Computed values

According to PET-OMat-S (machine-learned potential), CrCoNi2S4 (P-42m, #111) has an energy of mixing from CrNi3S4 and CrCo3S4 in the P-43m structure of -5.839 meV/atom.